Computed values

When MgCoCu2 (space group P-42m) is calculated with DFT (PBE), the volume is 13.2 Å³ per atom.

We ran DFT (PBE) on Nb2WCN2 (space group Cm) and found that its volume is 10.8 Å³ per atom.

We ran DFT (PBEsol) on ScIn2AlO6 (space group R3) and found that its volume is 11.3 Å³ per atom.

When Ge2Sb2Se5 (space group Cm) is calculated with r2SCAN meta-GGA, the volume is 26.7 Å³ per atom.